Q: What does HSE06+D3 give for Bi4Se3Te3 (R3m, No. 160) (+0.8% uniaxial strain along [11-20])?
A: The a-axis length is 4.250 Å, the cell length c is 60.50 Å, the density ρ is 7.627 g/cm^3, the average nearest-neighbour interatomic distance is 2.998 Å, the shortest center-to-vertex distance in the Bi coordination polyhedron is 2.862 Å and the maximum distance from Bi to its first-shell neighbors is 3.094 Å.